When a (100)-oriented surface of MgZnO$_2$ (space group Pmn2$_1$) (t$_{film}$ = 4.9 Å) is calculated with HSE06@PBE, the calculated VBM–CBM gap is 3.98 eV. In experiments on Mg0.5Zn0.5O (alloy), the band gap is 4.5 eV (film).
We ran GGA-PBE on the neutral sulfur vacancy in HfSTe (space group P3m1) (27 atoms/cell) (remark: doubtful) and found that its density of states N(E) averaged over approximately E$_F$ ± 0.4 eV is 0.356 states/eV per atom.
We ran GGA-PBEsol on the (010) surface of NbPt2 (space group Immm) (5.9 Å film) and found that its work function φ is 4.59 eV.
When the neutral silicon vacancy in 3C-SiC (C-rich environment, 54 atoms per supercell) is calculated with AM05 (remark: doubtful: it includes the strain energy of another functional's geometry), the energy of formation is 7.35 eV.
When TiSiC$_2$ (space group P3m1) is calculated with LDA, the calculated largest gap near E$_F$ is 1.025 eV and the calculated electronic gap between occupied and empty levels is 1.025 eV.
When a sheet of CdTeMoO$_6$ (space group P$\bar{4}$2$_1$m) (1-layer-thick film) is calculated with r²SCAN+D3(BJ), the directionally averaged hole effective mass (harmonic mean) is 3.568 mₑ.
We ran GGA-PBEsol on rutile VO$_2$ (space group P4$_2$/mnm) (remark: doubtful) and found that its enthalpy of formation is -2.36 eV per atom. In the lab, it shows a formation enthalpy of -713 kJ/mol (tetragonal).
We ran GGA-PBE on In substituting for Zn in Li4H3ZnN3 (space group Imm2) (1 in 4) and found that its unit-cell edge length a is 3.738 angstrom, its unit-cell parameter b is 10.69 angstrom, its length of lattice vector c is 4.812 angstrom, its average distance from the dopant site to its 4 nearest neighbors is 2.244 angstrom and its per-atom volume change ΔV/V$_0$ is 5.788 %.
We ran GGA-PBEsol on the (110) surface of TiMg (space group Pm-3m) (11.8 Å film) and found that its density of states N(E) averaged over approximately E$_F$ ± 0.2 eV is 1.518 states/eV per atom.
When a (110)-oriented surface of SiO$_2$ (space group I$\bar{4}$) (t$_{film}$ = 18.8 Å) is calculated with GGA-PBE, the mean nearest-neighbour distance is 1.612 angstrom, the film thickness measured between the outermost atomic centers is 18.15 angstrom and the smallest interatomic separation is 1.523 angstrom.
We ran r²SCAN+D3(BJ) on Hf$_2$Sn$_2$S$_3$Te$_3$Se$_2$ (space group Pm) and found that its enthalpy of formation is -0.85 eV per atom.
We ran GGA-PBEsol on a (0001)-oriented surface of D019 Fe$_3$Ge (space group P6$_3$/mmc) (t$_{film}$ = 8.3 Å) and found that its mean nearest-neighbour distance is 2.470 angstrom, its film thickness measured between the outermost atomic centers is 6.617 angstrom and its smallest interatomic separation is 2.445 angstrom.